Simulation summary

At the r2SCAN meta-GGA level, rhombohedral AlGaF6 (R32, No. 155) shows an E_form of -3.38 eV/atom.
At the r2SCAN meta-GGA level, monoclinic V3TlO8 (P21/m, No. 11) shows an E_form of -2.34 eV/atom.